{"compound": "FeCo2Ni3", "space_group": "P2/m", "system": "biaxially strained by +1% in the (001) plane", "method": "LDA", "magnetic moment [μ_B/atom]": 1.25}